{"formula": "PtSSe (Se-Pt-S from the top) on GaS in the AbbA AcB stacking", "case": "sites labeled bottom to top, uppercase for anions and lowercase for cations, strained to the same lattice parameter", "xc": "HSE06-D3(BJ) on r2SCAN+rVV10 geometries", "remark": "not checked against measurements; sensitive to the layer spacing, which this method didn't relax", "energy relative to AbbA BaC stacking [meV per unit cell]": 113.55}